Crystal; Symmetry; Case; Functional; Energy relative to the Pmmm order with 58% unlike pairs [meV/atom]
Ta8C3N5; Pmmm; Pmmm order with 54% unlike pairs; MACE-MPA-0 (machine-learned potential); 14.14